Simulation summary

* Sr2HfRuO6 (space group P4/mmm): PBEsol atomic volume 12.8 Å³ per atom
* tetragonal Pb2RuNbO6 (space group P4/mbm): MACE-MPA-0 (machine-learned potential) transverse wave speed c_T in a polycrystalline solid 2.411 km/s, Θ_D (elastic) 338.9 K